rutile tin dioxide (P4₂/mnm), Nb–vacancy defect pair (NbSn–VSn), charge -2, spin 1/2, about C1 symmetry, nucleus: Nb with 6 O at 1.80 to 2.17 Å, part of the defect, 5.02 Å from the atom with the most spin | PBEsol on HSE06 geometries (remark: not checked against measurements) | nuclear quadrupole coupling constant for niobium-93 65.1 MHz
o-hafnium oxide (Pca2₁), C–Ta defect pair (CO–TaHf), charge -3, at a 4-fold site of O, C1 symmetry, local vibrational mode: the only one, mainly a stretch of Ta-C | PBEsol at r²SCAN's lattice (remark: its lab check passed, but had no case like this) | ω_harm 848 cm^-1
aqueous equilibrium [Ag(SO4)(H2O)3]⁻ ⇌ [Ag(SO4)(OH)]²⁻ + 2 H2O + H⁺, ligand, in any protonation state: sulfate | ωB97M-V/C-PCM//B3LYP-D4 with no outer waters and a literature proton hydration energy (remark: the same calculation in ωB97M-V/SMD missed its lab check; a structure keeps a stray imaginary mode) | acid dissociation exponent at 25 °C 14.3
bare Pt(111), ordered monolayer of the alkyne C8H6 (R-C≡CH → RCC* + ½ H2, R = phenyl), 5 molecules per nm², 2 per cell | BEEF-vdW on rev-vdW-DF2 geometries (remark: not checked against measurements; includes a rearrangement of the surface) | reaction energy per molecule relative to the uncoated surface and gas-phase molecules (negative = favorable) -1.00 eV
ordered Hf₀.₅Zr₀.₅O₂ (Pc), Al–Ta defect pair (AlZr–TaHf), polar orthorhombic phase, Hf and Zr in alternate (001) planes, charge -1, spin 1/2, about C1 symmetry, nucleus: Ta with 7 O at 2.01 to 2.29 Å, part of the defect and with the most spin | HSE (remark: transition-metal guests' couplings missed their lab check; much of the isotropic part may be the PAW potential's error; the PAW potential made test molecules' isotropic parts too large; the orbital term is left out, and may be large; the isotropic part lacks core polarization; in a test radical the isotropic part was over 25% off the all-electron value) | A_iso(¹⁸¹Ta) -471 MHz
a free-standing (001) film of 6 cation layers cut from monoclinic (P21/c) Hf0.5Zr0.5O2, Hf and Zr in alternate planes, 2×1 cell, bare, doped with 1 Sr for Hf and 1 O vacancy per 53 Å² cell, dopants in the second cation layer at the face with the lower vacuum level before doping | PBEsol on r²SCAN+rVV10 geometries (remark: the same calculation in r2SCAN+rVV10 missed its lab check; includes a lasting rearrangement of the host) | energy of segregation from the centre of the film (negative if favourable) -0.821 eV per Sr
cubic yttrium oxide (Ia3̄), Ca–Ge defect pair (CaY–GeY), charge +2, spin 1, on the Y site with 6 O at a mean 2.28 Å and the Y site with 6 O at a mean 2.28 Å, about C1 symmetry, nucleus: O with 4 Y at 2.20 to 2.36 Å, 2.76 Å from the atom with the most spin | HSE | p-projected spin magnetization within the atom's PAW sphere 0.059 electrons
non-crystalline In-Zn oxide of metal composition In:Zn = 1:3, O atom (bonded to 1 In and 3 Zn; 3.95 Å from the defect) at interstitial H (charge +1; as a hydroxyl; nearest metals Zn at 2.3 Å, Zn at 2.4 Å, In at 2.6 Å, In at 2.8 Å and In at 2.9 Å) | r²SCAN (remark: not checked against measurements; a learned potential made the glass; without the cell's charged background, about 0.2 eV higher per unit of positive charge; with the core hole its sign may differ) | O 1s XPS binding energy shift (initial-state approximation) referenced to the mean of all O sites in the defect-free film 0.18 eV | initial-state O 1s core-level binding energy shift relative to the same atom in the defect-free structure 0.23 eV
the gas-phase protolysis MoOCl4 + CH3CH2OH → MoO(CH3CH2O)Cl3 + HCl | ωB97X-D3(BJ) | first reactant's reacting Mo–Cl bond length 2.27 Å | Mo–Cl Mayer bond order in the first reactant (reacting bond) 1.09 | Hirshfeld partial charge on the Mo atom of the first reactant 0.82 e | H–O bond length (reacting bond, second reactant) 0.96 Å | MBO(H–O) for the reacting bond in the second reactant 0.98
AlH3(N(CH3)3) adsorbed on Al/Ir-terminated IrAl(110) precovered with 3.9 Al per nm², 1.02 nm² surface supercell | rev-vdW-DF2 (remark: this method missed its lab check on clean surfaces; the surface itself rearranges) | energy of adsorption (negative = exothermic) -1.97 eV
bare tetragonal SrTiO3(001), TiO2-ended, ordered monolayer of the phosphonic acid C4H11O3P (R-PO(OH)2 → RPO3H* + H*, R = butyl, H* on a surface anion) | optB88-vdW on rev-vdW-DF2 geometries (remark: this kind of calculation missed its lab check; at one density or more, a proton has passed between the heads, so the equation gives their average form) | grafting density giving the lowest per-molecule energy (of 2.2, 3.3 and 4.95) 3.30 molecules/nm²
the reaction Si3H8* → SiH3SiH2SiH2* + H* on Si-terminated MnP-type RhSi(011) (axes b < a < c) precovered with 10.1 F per nm², 1.58 nm² cell | r²SCAN+rVV10//rev-vdW-DF2 (remark: the same calculation in rev-vdW-DF2 missed its lab check on clean surfaces' barriers; the surface itself rearranges; the layer rearranges into a lower form than its reference; the layer has a lower arrangement that the search missed; counts from the reactant's rearranged layer; may include a further rebuilding of the surface; a lower path, on which other bonds change too, may exist; the barrier may be too low, as DFT didn't follow the whole path; DFT didn't follow the whole path) | Ea from the adsorbed reactant 0.17 eV
GeO₂-covered Ge(001), Ge atom (bonded to 4 O at 1.71 to 1.95 Å; 0.0 Å from the defect's centre; 4.4 Å into the amorphous GeO2 from the interface) at a Ge dangling bond (backed by three O) (charge +1; 4.4 Å into the amorphous GeO2 from the interface) in a stack | HSE (remark: one small model of the interface; atoms move off their sites) | ground-state IAO charge of Ge 1.67 e
thermal ALD of TiSi2 on Si-terminated C49-TiSi2(021) (axes a < c < b) from Ti(N(CH3)2)2Cl2, then SiH3CH3, doses: 10 Pa for 2 s then 100 Pa for 10 s, with 5 s purges | a mean-field microkinetic model on r²SCAN+rVV10//rev-vdW-DF2 (worse than guessing on published processes) (remark: this model missed its lab check; growth from the precursor alone may be false; the model has no sink for the precursor's carbon, so any that stays limits growth; saturation is unsure, as dense layers rebuild the surface; no growth of TiSi2, with solid C favoured; that may be false, as this functional puts deposition too far uphill; the precursor alone deposits more if its residues can form a compound) | net Si deposition per ALD cycle at 400 °C 0.00 atoms/nm² | net Ti deposition per ALD cycle at 400 °C 0.00 atoms/nm²
Ga₂O₃ in the amorphous phase, hydroxyl's O at an O vacancy holding two H (charge +2) | HSE06 ΔSCF on r²SCAN geometries (remark: a learned potential made the glass) | O 1s ΔBE spread (1σ over 8 sites) 0.45 eV
LaF₃(0001) slab, ligand transfer F* + Zn(CH3)2 → CH3* + ZnF(CH3), which hands CH3 to a top La atom (originally bonded to 9 F), surface unit cell of 1.33 nm² | HSE06-D3(BJ)//r²SCAN+rVV10 (remark: r2SCAN+rVV10 missed its lab check on barriers; a lower path may exist; the ligand ends on another atom) | highest overall barrier between any state and a later state, with the desorption step counted 2.55 eV